formula	symmetry	theory	remark	magnetic moment [μB/atom]
MoRh3	Pm-3m, #221	r2SCAN meta-GGA	-	0.00
CaEu4Br4F6	I4/mmm, #139	r2SCAN meta-GGA	the magnetic order is undecided	1.87
La2NiTiO6	P21/m, #11	DFT (PBE)	-	0.00
NaAu2Sn2	I4/mmm	r2SCAN meta-GGA	-	0.00
Na2Ir3PdB4	C2, #5	r2SCAN meta-GGA	-	0.00
Th3NiPt2Al3	P-62m, #189	r2SCAN meta-GGA	-	0.00
Li2EuBe2Ge2	R-3m, #166	r2SCAN+rVV10	-	0.00
Cs3Mg2ZnBi3	Cmme, #67	r2SCAN+rVV10	-	0.00